When BeCu4Hf in R3m is calculated with r2SCAN, the formation energy from the elements is -0.18 eV atom⁻¹.